Computed values

With r2SCAN+rVV10, we obtain for the reaction O-AlMe(OiPr)* + H2O → O-AlMe(OH)* + iPrOH (co-reactant's ligand exchange; following O-H* + AlMe2(OiPr) → O-AlMe(OiPr)* + CH4; the grafted Al is bonded to one O and one OH of the surface) on α-cristobalite SiO2(101) with 4.9 single silanols per nm² (1.63 nm² cell) a zero-point energy correction to the activation barrier from the adsorbed state of -0.13 eV, a ΔZPE (separated reactants → transition state) of -0.02 eV and a ZPE(separated products) − ZPE(separated reactants) of 0.07 eV.
With PBE0-D3(BJ)//ωB97X-D3(BJ), we obtain for the product complex of the gas-phase ligand exchange Si(CH3)(OCH3)3 + Al(CH3)3 → Si(CH3)2(OCH3)2 + Al(CH3O)(CH3)2 (singlet) (remark: not checked against measurements) a H(298 K) − ΣH(free reactants, 298 K) of -117.3 kJ mol⁻¹.
With HSE, we obtain for Hf on Y's site next to interstitial H in cubic Y2O3 in Ia-3 (charge +1, spin 1/2, on the Y site with 6 O at a mean 2.28 Å, about C1 symmetry, nucleus: Hf with 6 O at 2.11 to 2.12 Å, part of the defect, 4.42 Å from the atom with the most spin) (remark: this charge is never the stable one) a net spin within the atom's Voronoi cell of 0.001 electrons.
With r2SCAN ΔSCF, we obtain for a vanadium dopant on a Si site next to a H interstitial defect in 4H-carborundum (4H polytype, charge +2, on the Si site with 4 C at 1.88 to 1.89 Å, atom: V with 4 C at 1.89 to 2.06 Å, 1 H at 1.93 Å and 3 Si at 2.52 Å, part of the defect) (remark: such values missed their lab check, which had only other elements) a core-level V 2p binding-energy shift relative to vanadium (V, not a vacancy) on Si's site at charge +1 of 0.35 eV, an initial-state part of the V 2p shift relative to vanadium (V, which isn't a vacancy) on Si's site at charge +1 of 0.43 eV and a ΔEFS of the V 2p core-level binding-energy shift relative to vanadium (V) on Si's site, q = +1 of -0.08 eV.
With HSE06 (partly with r2SCAN force constants) + T-matrix and Boltzmann transport, we obtain for Mn_Ga in monoclinic gallium sesquioxide (octahedral Ga site, charge +1, 3 unpaired electrons, no free-carrier scattering, 1e20 defects/cm³) (remark: the same calculation in r2SCAN missed its lab check on dopants that give free carriers; leaves out scattering by the defect's spin or reorientation; the longest shear waves are probably too slow) an average inverse relaxation time for phonon-defect scattering at 1 THz (mass term only) of 0.0035 ns⁻¹.
With r2SCAN+rVV10, we obtain for a free-standing (001) film of 6 cation layers cut from brookite (Pbca) TiO2 (indexed on a 9.2 × 5.4 × 5.1 Å cell, with 1 × (O replaced by 2 Cl) on each face per 50 Å² cell) (remark: not checked against measurements) a surface energy (mean of both faces, relative to the crystal and free HCl and H2O at 0 K) of 0.78 J/m2, a formation energy of the Cl-substituted slab from the clean slab and HCl with loss of H2O, per O replaced by 2 Cl (negative if favourable) of -1.935 eV, an absolute electrostatic potential energy difference between the vacuum regions on either side of the slab of 0.00 eV and an IP − IP_bare (each from the bulk valence band edge and averaged over both faces) of 1.06 eV.
With LC-ωPBE-D3(BJ)/SMD//B3LYP-D4, we obtain for aqueous-phase rupture of the Sn–N linkage in Sn(OH)3-NHSn(OH)3, a molecular model of surface-oxidised tin nitride, by H2O2 whose O–O bond stays unbroken (3 further explicit waters, etchant at 1 mol/L, a path on which the metal first binds the new group) (remark: this method missed its lab check; includes the metal's uptake of water; the metal may hold too few waters; forms with a further bridge, which can be much lower, were left out) a G(TS1) − G(separated reactants) for Sn–O bond formation with H transfer at 25 °C of -68.6 kJ mol⁻¹, a ΔG of the intermediate vs. separated reactants (bond intact, new ligand other than H2O on the metal, 25 °C) of -86.2 kJ mol⁻¹, a Gibbs free energy of TS2 (Sn–N bond cleavage with H transfer) relative to the separated reactants at 25 °C of -27.2 kJ mol⁻¹ and a G_rel of the product complex (25 °C, reference: infinitely separated reactants) of -100.8 kJ mol⁻¹.
With r2SCAN+rVV10, we obtain for the band of the Hf-O stretch of OH bonded to two Hf (mixed with the bend of OH bonded to two Hf; the higher in wavenumber of 2 such; one mode per cell) at the reacting site before the step O-H* + O-HfCl3* → (O)2HfCl2* + HCl (earlier: HfCl4 binds at O-H and loses Cl as HCl) on HfO2(-111) (monoclinic, hydroxylated, terminal OH 2.3/nm², bridging OH 2.3/nm²) (1.3 nm² cell) an avg. bond length (stretching bonds) of 2.047 Å and a bond-projected interatomic force constant in Cartesian coordinates of 11.4 eV/Å².
Calculations on an F atom (in a molecule with no bond to the surface; bonded to Cl) of intact adsorbed ClF3 on Si(100)-(2×1) slab with one OH at the same end of every dimer in a row and one H at the opposite end (coverage 0.85 per nm²) with HSE06 ΔSCF on r2SCAN+rVV10 geometries (remark: the surface is metastable, as it has a lower form; at best metastable, as a reacted form is lower; less sure, as electrons probably drifted into a level that the hole pulls down; a charge-transfer final state, so the main line may lie higher) yield a F 1s core-level binding energy (CLBE, from the surface's pre-adsorption vacuum level, aligned to one measured peak) of 689.44 eV.
With HSE, we obtain for a Ge vacancy near the SiO2/strained Si0.75Ge0.25(110) interface (in-plane lattice parameter of Si) (6.5 Å into the Si0.75Ge0.25 from interface 2, at a site bonded to 1 Ge + 3 Si) (remark: one site in one model; includes a wider rearrangement of the stack; this method missed its lab check) an E(0/-1) − EV, with EV of Si0.75Ge0.25 of 0.50 eV, an Ec − E(0/-1), Si0.75Ge0.25 of 0.39 eV, a thermodynamic transition level ε(0/-1) relative to the valence band maximum of amorphous SiO2 of 4.36 eV, a trap level (0/-1) below EC of a-SiO2 of 3.11 eV, an E(-1/-2) − EV, with EV of Si0.75Ge0.25 of 0.78 eV and an Ec − E(-1/-2), Si0.75Ge0.25 of 0.11 eV.
With CCSD(T)//ωB97X-D3(BJ), we obtain for the gas-phase dissociative electron attachment e⁻ + ZrCp(NH2)2 → ZrCp(NH2) + NH2⁻ (remark: not checked against measurements) a thermodynamic threshold energy at 0 K of 3.67 eV.
Calculations on magnesium atoms randomly occupying aluminum lattice sites in cubic scandium trialuminide (Al3Sc) in Pm-3m (2.9 per 100 lattice sites, or 4% of the Al sites, atoms at rest, averaged over directions) with r2SCAN + Kubo-Greenwood on PBEsol geometries (remark: the extrapolation to zero broadening is over 20% unsure) yield a residual electrical resistivity of 4.0 μΩ·cm and a ρ_res/c (c = defect concentration) of 1.4 μΩ cm per % of sites.
With LC-ωPBE-D3(BJ)/SMD//B3LYP-D4, we obtain for the aqueous-phase hydrolysis of the W-O linkage by H3O⁺ in the WO2(OH)-OWO2OH cluster representing WO3 (2 further explicit waters, etchant at 1 mol/L, hydrolysis) (remark: this method missed its lab check; in ωB97M-V/SMD it lies below a neighboring minimum, so is no barrier from that side; includes the metal's uptake of water; the metal may hold too few waters; forms with a further bridge, which can be much lower, were left out) a free energy barrier to W–O bond breaking measured from the isolated reactants at 25 °C of 19.6 kJ mol⁻¹.
Calculations on an O atom (bonded to 3 In and 1 Ga; 3.29 Å from the defect) at an O vacancy holding one H (charge +1; as H on metal; the missing O was bonded to 2 In, 1 Ga and 1 Zn; nearest metals Ga at 1.9 Å, In at 2.3 Å, Zn at 2.5 Å, In at 2.7 Å and In at 3.9 Å) in amorphous InGaZnO_x (In/Ga/Zn molar ratio 4/1/1) with r²SCAN (remark: such values missed their lab check; a learned potential made the glass) yield a ¹⁷O quadrupolar coupling constant C_Q of 2.84 MHz and an EFG asymmetry parameter η of 0.07.
With RPBE//r2SCAN+rVV10, we obtain for the ligand transfer F* + SiBr4 → Br* + SiFBr3, which hands Br to a top Mg atom (originally bonded to 5 F) on MgF2(110) (1.58 nm² cell) (remark: r2SCAN+rVV10 missed its lab check on barriers) an energy barrier from the adsorbed state of 0.80 eV, a transition-state energy relative to the separated reactants of 1.05 eV and an activation energy of the reverse reaction, measured from the adsorbed products of 0.23 eV.
Calculations on the reaction NH2N* → NHN* + H* on Rh(100) with harmonic transition-state theory on rev-vdW-DF2 (remark: this method missed its lab check on barriers) yield a log₁₀ of the forward rate constant kf (s⁻¹) at 200 °C of 5.4, a log₁₀ of the forward rate constant kf (s⁻¹) at 300 °C of 6.5, a log₁₀ of the forward rate constant kf (s⁻¹) at 400 °C of 7.3 and a log10 of the backward rate constant in site⁻¹ s⁻¹ at 300 °C and unit coverages of 1.0.
With r2SCAN+rVV10, we obtain for the reaction Cl* → Cl(g) (desorption of a radical) at a surface In atom on otherwise uncovered (110) surface of InAs (a neighbouring As bears nothing, 1.57 nm² cell) (remark: not checked against measurements) a desorption energy, ΔE_des of 2.53 eV.
With PBEsol on r2SCAN geometries, we obtain for the recoil ejection of MgF2 from the surface of initially bare MgO(100), with O replaced by 2 F at 0.7 per nm² (kick along the outward normal to the group MgF2 as a whole with ligands that it shared with its neighbours, which has 4 Mg-O and 5 F-Mg bonds to the surface and whose Mg lies 1.41 Å below the highest atom, 1.41 nm² cell at 0 K) (remark: not checked against measurements) a ΔE for removal of neutral MgF2 to infinity (all atoms frozen) of 12.95 eV.
With LAK on r2SCAN geometries, we obtain for ZnO:P (P6₃mc) with [P] = 5.9×10²⁰ cm⁻³ (1.39% of Zn sites) (periodic array of neutral dopants, at the undoped r2SCAN lattice, site symmetry 3m, no spin-orbit coupling) (remark: the same calculation in HSE06 missed its lab check) a m*_opt ∥ c (undoped host, rigid bands, same n) of 0.508 m_e and an optical effective mass for E ⊥ c (pure host, rigid bands, equal electron count) of 0.526 m_e.
Calculations on the encounter complex for gas-phase conversion of Nb(CH3)F4 and Al(CH3)3 into Nb(CH3)2F3 and Al(CH3)2F by ligand exchange (singlet) with ωB97X-D3(BJ) yield an Al–F separation for the bond created by the reaction of 2.03 Å and a Mayer bond order for the aluminum–fluorine bond established in the course of the reaction of 0.25.
Calculations on the reaction Zn-O + HCl → Zn-Cl + H-O of one molecule with one Zn-O bond in amorphous InGaZnO4 (at one 1.97 Å bond picked for a low product, with the attacked Zn bonded to 4 O, and the leaving O to 2 Zn and 2 In at angles of 84°, 113° and 166° to the bond) with PBE0-D3(BJ) on r2SCAN+rVV10 geometries (remark: a learned potential made the glass) yield a computed band gap Eg at Γ of the pristine host (no molecule present) of 3.34 eV.
With HSE, we obtain for N on P's site next to P on In's site in zinc-blende InP in F-43m (charge +1, spin 1/2, about C3v symmetry, nucleus: In with 1 N at 2.21 Å and 3 P at 2.56 to 2.58 Å, 2.21 Å from the atom with the most spin, mean of 3 alike) (remark: this charge is never the stable one; the isotropic part lacks core polarization) an isotropic hyperfine coupling constant a_iso for ¹¹⁵In of -165 MHz and an anisotropic ¹¹⁵In hyperfine interaction constant b (A∥ = a + 2b) of -4.22 MHz.
Calculations on Nb on Zr's site next to Sr on Zr's site in monoclinic ZrO2 in P21/c (charge 0, spin 1/2, about C1 symmetry, nucleus: Zr with 7 O at 2.04 to 2.32 Å, 3.91 Å from the atom with the most spin) with r2SCAN on HSE06 geometries (remark: this charge is never the stable one; the isotropic part is numerically unsure by about 3 MHz; the isotropic part lacks core polarization; in a test radical the isotropic part was over 25% off the all-electron value) yield a ⁹¹Zr Fermi contact term A_iso of -5.72 MHz.
Calculations on thermal Ru ALD on Ru(0001) using sequential pulses of (ethylbenzene)(1,3-butadiene)Ru(0), O2 and NH3 (doses: 10 Pa for 2 s then 100 Pa for 10 s then 100 Pa for 10 s, with 5 s purges, PhEt: ethylbenzene) with a mean-field microkinetic model on RPBE//rev-vdW-DF2 (worse than guessing on published processes) (remark: this model missed its lab check; the precursor already loosens a ligand as it lands; the model has no sink for the precursor's carbon, so any that stays limits growth; self-limited growth) yield a net growth per cycle (GPC) of Ru at 300 °C of 1.1 atoms/nm² and a net growth per cycle (GPC) of Ru at 400 °C of 0.61 atoms/nm².
Calculations on a primary knock-on antimony atom in cubic gallium(III) antimonide (GaSb) in F-43m (bonded to 4 Ga, 144-atom cell at 0 K, kicked along [0.75 0.4 1], 54° from pointing at a bonded neighbour, on a line that passes 1.4 Å from the Sb atom 4.1 Å ahead) with r2SCAN molecular dynamics (remark: not checked against measurements) yield a stored energy of the relaxed damage for a recoil energy of 13.1 eV of 1.40 eV and a stored energy of the relaxed damage for a recoil energy of 14.3 eV of 5.33 eV.
With HISS, we obtain for the In_Zn-V_Zn associate in zincite (zinc monoxide) (net spin 1 μB at charge 0 and 0 μB at charge -1) (remark: from an extrapolated curve; such barriers missed their lab check, and real ones can be far lower) a classical hole trapping barrier from configuration-coordinate potential energy curves, defect charge -1 before capture of 0.06 eV.
Calculations on a shorted FeCAP made of (001)-oriented Pca21 Hf0.5Zr0.5O2 and (111)-oriented, titanium-terminated TiN electrodes (8 cation planes thick, ordered alloy, rock-salt TiN strained to fit the film, single domain, polarization counted from cubic fluorite, with Ge in place of all the outermost cations at its top interface, polarized toward the top interface) with r2SCAN+rVV10 (remark: not checked against measurements; an interface reacted; the reference film became distorted at an interface) yield a change in electron barrier height at the top interface relative to the stoichiometric interface of 1.34 eV.
Calculations on a Si atom (bonded to 2 Si at 2.35 to 2.59 Å and 2 Ge at 2.38 to 2.49 Å; 2.1 Å from the defect's centre; 3.5 Å into the Si0.5Ge0.5 from the interface) at a Ge vacancy (charge -2; 2.1 Å into the Si0.5Ge0.5 from the interface) in a stack of epi-Si0.5Ge0.5 on (001) Si with no strain relaxation with HSE06 ΔSCF (remark: atoms' shifts narrowly missed their lab check; one small model of the interface; the frozen core made Si's shifts 12% too large in test molecules) yield a defect-induced shift in the Si 2p binding energy of the same atom of -0.71 eV.
Calculations on Bi segregated to the coincidence interface between Cu(111) and Ti(0001) (substituting on the most open Cu site, one solute atom per 0.66 nm², matched at 4:3 surface cells, rotated by 30°, Ti strained by -0.6% and -0.6%) with r²SCAN (remark: not checked against measurements; an idealized interface, with no sites tried inside the Ti) yield an energy of the segregated solute minus that of the solute on a substitutional site in bulk Cu of -0.42 eV.
With HSE06-D3(BJ) on r2SCAN+rVV10 geometries, we obtain for a bilayer of MoSiGeN4 (N-Si-N-Mo-N-Ge-N from the bottom) midway between AbBcBbA BaAcAaB and AbBcBbA CbBaBbC stacking (sites lettered from the bottom, anions in capitals) (remark: not checked against measurements; sensitive to the layer spacing, which this method didn't relax) a stacking energy relative to AbBcBbA BaAcAaB of 50.04 meV per unit cell.
With r2SCAN+rVV10, we obtain for the band of the Hf-N stretch of N bonded to two C and Hf (mixed with the rock of CH3 bonded to N; 2 modes per cell) at the reacting site after the step N-H* + Hf(NMe2)4 → N-Hf(NMe2)3* + HNMe2 on β-Si3N4(10-10) with 4.5 NH2 and 4.5 NH per nm² (1.3 nm² cell) (remark: the product may have lower forms; less sure, as it couples to atoms that were held) an assigned motion's contribution to the vibrational band of 38 %.
Calculations on the sublimation Li2(C11H26N3)2(s) → Li2(C11H26N3)2(g) (C11H26N3 has SMILES CN(C)CCN(C)CC[N-]C(C)(C)C) (molecular crystal, space group P21/c, 4 formula units per primitive cell, an ordered model of a disordered crystal) with r2SCAN+rVV10//rev-vdW-DF2 (remark: the same calculation in rev-vdW-DF2 missed its lab check on differences between like compounds) yield a vibrationless sublimation energy Δ_subE at 0 K of 141.0 kJ mol⁻¹ and a subl. enthalpy (298 K, ΔE_static − 2RT approximation) of 136.0 kJ mol⁻¹.